First-principles data

* TaNbCo2Si2 (P-4m2), +1.5% biaxial strain in the (001) plane, other dimensions held: LDA theoretical lowest direct bandgap 1.202 eV
* Rb5NaO2Te (P4/mmm): LDA E_form -1.17 eV/atom
* Mo2InGaO6 (Pm): r2SCAN total magnetic moment per atom 0.40 μB per atom
* AgPbP (R3m): SOGGA E_form 0.38 eV/atom
* SnGeHfO6 (P312): PBEsol c13 137.5 GPa, c33 254.7 GPa, c44 113.4 GPa, ν_VRH 0.284, polycrystalline longitudinal elastic wave velocity vl 6.582 km/s, S-wave velocity of the polycrystalline material 3.612 km/s
* GaAl2As3 (C222): r2SCAN polycrystalline longitudinal elastic wave velocity vl 5.673 km/s, S-wave velocity of the polycrystalline material 3.289 km/s, Debye temperature from elastic constants 383.0 K
* TiNbAl6 (P4/mmm): vdW-DF3-opt1 D(E) averaged from about 0.2 eV below to about 0.2 eV above EF 0.291 states/eV per atom
* PtPb2 (Fm-3m): MACE-MPA-0 (machine-learned potential) polycrystalline longitudinal elastic wave velocity vl 2.578 km/s, S-wave velocity of the polycrystalline material 1.244 km/s, Debye temperature from elastic constants 139.4 K